First-principles data

breakdown of CHCO already adsorbed on molybdenum (110) into CH* and CO* was studied in rev-vdW-DF2 (remark: not checked against measurements), where its ΔEr (each adsorbed species calculated separately) equals -0.22 eV. Within r2SCAN+rVV10//rev-vdW-DF2, the bond scission of adsorbed CCHCHCCHO that gives CHCCHCHC* and O* on rhodium (211) (remark: not checked against measurements; the slab's lower magnetic state isn't used) is found to have a ΔEr (each adsorbed species calculated separately) of -0.34 eV. the reaction CHCHCCH2O* → CHCHCCHO* + H* on Ru(10-15) was studied in r2SCAN+rVV10//rev-vdW-DF2 (remark: not checked against measurements), where its ΔEr (each adsorbed species calculated separately) equals -0.51 eV. Within rev-vdW-DF2, the reaction NiCp2* → Ni(cyclo[CCHCHCHCH])(Cp)* + H* on Ni-terminated δ-Ni2Si(100) (axes b < a < c) (remark: this method puts whole depositions too far uphill) is found to have a ΔEr (each adsorbed species calculated separately) of -2.35 eV. The reaction O-H* + WCl5 → O-WCl4* + HCl on methylated amorphous SiO2 as a model for SiOCH, with 2.8 Si–CH3 nm⁻² and 1.4 OH nm⁻² (simulation cell cross-section 1.45 nm²) was studied in HSE06-D3(BJ)//r2SCAN+rVV10 (remark: not checked against measurements; one patch of a glass that a learned potential made; the slab may have a lower form), where its reaction energy with the products still adsorbed, referenced to the separated reactants equals -0.78 eV, its reaction energy from the separated reactants to the separated products equals -0.62 eV and its byproduct desorption energy, E_des equals 0.16 eV. The reaction SiCl2(g) → SiCl2* (addition to dangling bonds; the Si atom bridges the two sites) at the two atoms of one dimer (bare Si and bare Si) on otherwise Cl-covered Si(001)-2×1 (2.36 nm² cell) was studied in RPBE//r2SCAN+rVV10 (remark: not checked against measurements), where its reaction energy ΔE, separated reactants → product equals -1.36 eV. Within r2SCAN+rVV10//rev-vdW-DF2, the surface reaction Ti(NH2)Br3_ads → Ti(NH)Br3_ads + H_ads on TiN(100), N/Ti termination (remark: this method puts whole depositions too far uphill) is found to have a ΔEr (each adsorbed species calculated separately) of 0.67 eV. Within optB88-vdW//rev-vdW-DF2, HCO* → CH* + O* on the Mo/Si-terminated (110) surface of tetragonal MoSi2 (remark: not checked against measurements) is found to have a ΔEr (each adsorbed species calculated separately) of -1.41 eV. The reaction N-H* + Ru(EtCp)2 → N-Ru(EtCp)* + EtCpH (Ru(EtCp)2 = bis(ethylcyclopentadienyl)ruthenium) at a full inhibitor layer of acetic acid (bound by AcOH + NH2* → C2H3O2* + NH3; 4.3 per nm²) on amorphous Si3N4, surface groups: 4.3 NH2/nm² + 4.3 NH/nm² (simulation cell cross-section 1.16 nm²) was studied in rev-vdW-DF2//r2SCAN+rVV10 (remark: not checked against measurements; its edge-sharing tetrahedra may be unusually reactive; one patch of a glass that a learned potential made; the slab has a lower form), where its reaction energy with the products still adsorbed, referenced to the separated reactants equals 1.56 eV and its reaction energy from the separated reactants to the separated products equals 2.21 eV. Within RPBE//rev-vdW-DF2, the reaction Ru(dmbd)* → Ru(CH3C(CH2)C(CH2)CH2)* + H* on Ru/Si-terminated CsCl-type RuSi(110) (dmbd: 2,3-dimethylbutadiene) (remark: this method puts whole depositions too far uphill) is found to have a ΔEr (each adsorbed species calculated separately) of 0.77 eV. Within r2SCAN+rVV10, the etch step (*Si)2GeF2 → the surface without it + GeF2(g) (GeF2 leaving; once the site has reacted with 1 F2) on Si0.5Ge0.5(100)-(2×1) slab with every dimer atom bonded to a single F (site with one Ge atom initially bonded to two F (1.72, 1.77 Å) and two Si (2.39, 2.40 Å), 1.22 nm² surface cell) (remark: this method missed its lab check on desorption; one random arrangement of the alloy) is found to have a ΔE_rxn including desorption of the products of 2.54 eV and a reaction energy of the product desorption step of 0.89 eV. Within r2SCAN+rVV10, the etch step *Al + *OH + HCl(g) + H2O(g) → *Al-Cl + H2O(g) + H2O(g) (HCl turning OH into H2O, with H2O as the proton's relay) on hydroxyl-terminated α-Al2O3(0001) with 15.3 bridging OH groups per nm² (1.37 nm^2 surface supercell) (remark: not checked against measurements) is found to have a reaction energy from the separated reactants to the separated products of 0.36 eV, an energy change from the separated reactants to the products as adsorbed, desorption not included of -0.78 eV and a ΔE_des for both gaseous products of 1.13 eV.